Calculated properties

According to r2SCAN on HSE06 geometries, the Mn_Ga–F_i pair in wurtzite GaN (charge -1, spin 2, about Cs symmetry, nucleus: Ga with 4 N at 1.89 to 1.96 Å, 3.22 Å from the atom with the most spin, mean of 2 alike) (remark: the isotropic part lacks core polarization; in a test radical the isotropic part was over 25% off the all-electron value) has a ⁶⁹Ga isotropic hyperfine coupling of 11.1 MHz and an axial hyperfine coupling constant b of ⁶⁹Ga (with A∥ = a + 2b) of 0.68 MHz.